Mo3Al2Ge4 (space group C2), pair: Al Ge; PET-MAD, in a cluster expansion on structures that the potential relaxed and DFT didn't; cluster-expansion antisite content at 1000 K based on a machine-learning force field: 66.7 %; chemical ordering energy from a cluster expansion fitted to a machine-learning potential: 13 meV atom⁻¹
SnAlPt6 (space group No. 225), pair: Al Sn; PET-MAD, in a cluster expansion on structures that the potential relaxed and DFT didn't; cluster-expansion antisite content at 1000 K based on a machine-learning force field: 50 %; chemical ordering energy from a cluster expansion fitted to a machine-learning potential: -14 meV atom⁻¹